Calculations on LaLuCu2O6 in R32 with PBEsol+DMFT yield a theoretical band gap of 0.00 eV. Calculations on Sc2BiSbS6 in Cm, No. 8 (cell parameters taken from Sc2BiSbSe6) with LDA yield a theoretical band gap of 1.25 eV. Calculations on Ti2Cd in P63/mmc with HSE06 yield a theoretical band gap of 0.00 eV. With EV93, we obtain for Sr4WSnO8 in P4/mmm (+4.5% uniaxial strain along [100]) a theoretical band gap of 0.00 eV.